Calculated properties

harmonic transition-state theory on optB88-vdW//rev-vdW-DF2 predicts that the surface reaction Rh(CH₂CHCH₂)(CO)₂(ads) + H(ads) → Rh(CO)₂(ads) + CH₃CHCH₂(ads) on Rh(111) (remark: the same calculation in rev-vdW-DF2 missed its lab check on barriers; a ligand is bound by another atom than usual; DFT didn't follow the whole path) has a log10 of the reverse rate coefficient in s⁻¹ per surface site at 300 °C, for unit coverages of the reacting species of 5.0.
DFT (r2SCAN) predicts that extra O atom at an interstitial site near the amorphous HfO₂/amorphous In₃GaZn₂O₈ interface (0.5 Å into the amorphous In3GaZn2O8 from interface 2, bonded to 1 Hf + 1 O + 2 Zn at charge 0, bonded to 2 Hf + 1 Zn at charge -2) (remark: one site in one model; includes a wider rearrangement of the stack; the defect moves or rebonds away from this site; the same calculation in HSE06 missed its lab check) has an effective electron correlation energy, U_eff, of the defect in charge state -1 of -2.26 eV.
r²SCAN ΔSCF gives an O atom (neighbours Ga at 1.80 Å (which has 4 O), Zn at 1.91 Å (4 O), Zn at 1.95 Å (5 O)) in a-GaZnO (Ga:Zn = 1:1) (defect-free, quenched sample 6) (remark: not checked against measurements; a learned potential made the glass) a ΔE_B(O 1s) with respect to the pristine-film O average of -0.49 eV.
HSE06 (partly with r²SCAN force constants) + T-matrix and Boltzmann transport predicts that a nickel dopant on a gallium site in monoclinic Ga₂O₃ (octahedral Ga site, charge +1, no free-carrier scattering, 1e20 defects/cm³, averaged over directions) (remark: the same calculation in r2SCAN missed its lab check on dopants that give free carriers; the change in the bonds probably reaches beyond the atoms calculated) has a lattice thermal conductivity at room temperature with defect scattering from the mass difference only of 16.2 W m-1 K-1.
PBEsol ΔSCF on r²SCAN+rVV10 geometries predicts that a C atom (in C4F4; bonded to F and 2 C; C-F 1.35 Å, C-C 1.35 to 1.45 Å) of reacted hexafluorobutadiene (split into 2 × F (on Al) and C4F4 (on Al)) on uncovered (111) face of aluminum (coverage 0.91 per nm²) (remark: not checked against measurements; other products may be lower) has a core-level C 1s binding-energy shift (relative to C bonded to 2 C and F in gaseous C4F6, after adding the adsorbate-free surface's work function) of -3.74 eV.
DFT (r2SCAN) predicts that the N_O defect near the Al₂O₃-on-GaN(0001) interface (1.1 Å into the amorphous Al2O3 from interface 1, the Ga face, (0001), of GaN against Al2O3, at a site bonded to 2 Al + 1 Ga) (remark: one site in one model; one charge is only metastable; includes a wider rearrangement of the stack; its depth differs with its charge; the same calculation in HSE06 missed its lab check) has an ε(+1/0) − E_VBM, GaN of -1.28 eV.
hybrid DFT (HSE06) gives Br on Sb's site in Al8SbAs7 (space group F-43m) (an ordered alloy) (remark: a further charge may be stable) a max. stable charge state q of 2 e and a lowest stable charge state q of 0.00 e.
transition-state theory on r²SCAN+rVV10 gives the reaction SiH2Cl2(g) → SiHCl2* + H* (dissociative adsorption) at neighbouring atoms of two dimers in one row (bare Si and bare Si) on 2×1-reconstructed clean Si(001) (2.36 nm² cell) (remark: this method missed its lab check on barriers; the path was followed in a higher electronic state) a log10 of the rate constant in s⁻¹ from the adsorbed state at 400 °C of 9.3 and a log10 of the rate constant in s⁻¹ from the adsorbed state at 600 °C of 9.9.
optB88-vdW//rev-vdW-DF2 gives CH₃CH₂I* → CH₃CHI* + H* on EtCp-precovered Ru(0001) (1.9 EtCp/nm²) (1.59 nm² cell) (remark: not checked against measurements) an energy of reaction with all species adsorbed separately of 1.54 eV.
rev-vdW-DF2 predicts that the band of the symmetric C-H stretch of CH2 bonded to C and three Mo (one mode per cell) at the reacting site after the step ZnEt2 → ZnEt* + Et* on uncovered (110) face of molybdenum (1.1 nm² cell) (remark: such values missed their lab check in r2SCAN+rVV10; the product may have lower forms) has a ν̃_harm of 2573 cm-1.
LAK on r²SCAN geometries predicts that an O atom (bonded to 2 In, 1 Ga and 1 Zn; 2.74 Å from the defect) at an O vacancy holding one H (charge +1; as H on metal; the missing O was bonded to 1 In, 1 Ga and 1 Zn; nearest metals In at 1.7 Å, Zn at 2.1 Å, Ga at 2.4 Å, In at 3.2 Å and In at 3.4 Å) in In-Ga-Zn oxide (amorphous, 2:3:1 metal atomic ratio) (remark: such values missed their lab check; a learned potential made the glass; includes a lasting rearrangement of the glass) has a ¹⁷O quadrupole coupling constant (C_Q) of -2.29 MHz.
DFT (r2SCAN) gives the V_Mo–H complex in MoSi₂ (space group I4/mmm) (H next to 1 Si) (remark: not checked against measurements) a binding energy E_b between the vacancy and the H interstitial (zero-point vibrations omitted, positive if binding is favourable) of 0.67 eV and an E_b of interstitial H to the vacancy (with ZPE, E_b > 0 for attraction) of 0.71 eV.
DFT (r2SCAN) gives a Zn atom (bonded to 4 O; 3.26 Å from the defect) at interstitial H (charge -1; as a hydroxyl; nearest metals Ga at 2.4 Å, Zn at 2.4 Å, Zn at 2.8 Å, Zn at 3.0 Å and Zn at 3.1 Å) in amorphous Ga-Zn oxide (Ga:Zn = 1:5) (remark: such values missed their lab check; a learned potential made the glass; metals trap two of the electrons, and in HSE06 such forms are almost never as stable as charge +1; includes a lasting rearrangement of the glass) an electric quadrupole interaction constant C_Q(⁶⁷Zn) of 20.5 MHz and an asymmetry η_Q of the quadrupole coupling tensor of 0.26.
RPBE//rev-vdW-DF2 gives the reaction Al(CH3)3* → Al(CH3)2* + CH3* on Al-terminated RuAl(100) precovered with 2.5 Me-amd per nm² (1.61 nm² cell, Me-amd: N,N'-dimethylacetamidinate) (remark: the layer rearranges into a higher form than its reference, and a lower one may exist) a transition-state energy relative to the separately adsorbed products of 0.84 eV.
detailed balance with unit sticking on rev-vdW-DF2 gives adsorbed CH₃N(CH₃)CH₂CH₂NCH₂ on Co/Si-terminated CoSi₂(110) (remark: this method missed its lab check on binding energies) a log10 of the rate constant for desorption in s⁻¹ at 200 °C of -6.4, a log10 of the rate constant for desorption in s⁻¹ at 300 °C of -1.8 and a log10 of the rate constant for desorption in s⁻¹ at 400 °C of 1.5.
r²SCAN+rVV10//rev-vdW-DF2 predicts that the reaction IrF2* → IrF* + F* on Ir(100) (remark: the same calculation in rev-vdW-DF2 missed its lab check) has an activation barrier relative to the adsorbed reactant of 0.10 eV.
transition-state theory on ωB97M-V//r²SCAN+rVV10 with a CCSD(T) cluster correction gives the etch step (*Ge)3GeBr + HF(g) → (*Ge)3GeF + HBr(g) (HF replacing Br) on Ge(111) with one Br bonded to every outermost Ge atom (1.25 nm² cell) (remark: r2SCAN+rVV10 missed its lab check on barriers; a higher saddle may lie on the way) a log10 of the gas-surface reaction rate per open site in s⁻¹ at 1 Torr and 25 °C, gas phase as the initial state of -23.4, a log10 of the gas-surface reaction rate per open site in s⁻¹ at 1 Torr and 250 °C, gas phase as the initial state of -12.2, a log10 of the gas-surface reaction rate per open site in s⁻¹ at 1 Torr and 600 °C, gas phase as the initial state of -6.1, a log10 of the rate constant (s⁻¹) from the adsorbed state at 25 °C of -17.3 and a log10 of the rate constant (s⁻¹) from the adsorbed state at 250 °C of -5.2.
DFT (r2SCAN) predicts that a vacant oxygen site near the boundary between the Al₂O₃ overlayer and indium-terminated InP(001) (0.7 Å into the amorphous Al2O3 from interface 2, the lower cation-terminated (001) face of InP against Al2O3, at a site bonded to 2 Al + 1 In) (remark: one site in one model; one charge is only metastable; the same calculation in HSE06 missed its lab check) has an ε(+1/0) − E_VBM, InP of -0.19 eV.
PBE0-D3(BJ)//ωB97X-D3(BJ) gives the gas-phase dissociative ionization e⁻ + Hf(vinyl)(NMe2)3 → Hf(NMe2)3 + C2H3⁺ + 2 e⁻ (remark: not checked against measurements) a minimum energy thermochemically required for the reaction at 0 K of 12.47 eV.
DFT (PBEsol) predicts that substitutional Si on the Ta site at the 1/2⟨111⟩ 71° mixed dislocation in Ta (space group Im3̄m) (Burgers vector 1/2⟨111⟩, line along ⟨111⟩, glide plane (110), one defect per 8.5 Å of line) has a shortest interatomic distance to Si in the bulk crystal of 2.82 angstrom and a Löwdin charge of Si in the bulk of -0.32 e.
DFT (r2SCAN) gives tungsten diffusion via vacancies in Mo₃Al (space group Pm3̄n) (on Mo's site, paired with a vacancy of Mo) (remark: not checked against measurements) a binding energy of the solute–vacancy pair (positive values mean binding) of 0.00 eV.
HISS gives C3≡Si• + CH₃ near the polar-face SiO₂/4H-SiC interface (0.8 Å into the 4H-SiC from interface 1, the Si face, (0001), of 4H-SiC against SiO2) (remark: one site in one model; the site was built around H, so may be tight; a lower structure may be missing; its depth differs with its charge; not checked against measurements) a binding energy (positive if bound) relative to a free CH₃ radical, charge 0 before and after of 1.66 eV, a binding energy (positive if bound) relative to a free CH3 radical (Fermi level at the VBM of 4H-SiC) of -0.33 eV, a binding energy (positive if bound) relative to a free CH3 radical (Fermi level at mid-gap of 4H-SiC) of 1.50 eV and a binding energy (positive if bound) relative to a free CH3 radical (Fermi level at the CBM of 4H-SiC) of 1.52 eV.
r²SCAN+rVV10 gives CaTiO₃ (perovskite, 8 f.u. cell, 4 Bi in place of Ca, 4 Sc in place of Ti) (one quasi-random cell, stress-free, space group Cc) (remark: not checked against measurements) a fraction of O character at the top of the valence band of 0.72, a fraction of Bi character at the top of the valence band of 0.26, a fraction of Ti character at the bottom of the conduction band of 0.86 and a fraction of O character at the bottom of the conduction band of 0.09.
RPBE ΔSCF on r²SCAN+rVV10 geometries predicts that a surface N atom (bonded to 5 Ta, and to Zr of the adsorbate; 0.6 Å below the adsorbate-free surface's top heavy atom) beside intact adsorbed ZrCl4 on adsorbate-free cubic-phase TaN(100) with structural distortion (coverage 0.65 per nm²) (remark: its lab check passed, but had no case like this; the thin slab distorts; the surface is metastable, as it has a lower form; the slab is probably too thin, so it may be 0.4 eV off) has a binding energy of the N 1s photoemission line (zero at the Fermi level, calibrated using one measured line) of 398.14 eV and a ΔBE(N 1s) vs. the substrate peak of -0.31 eV.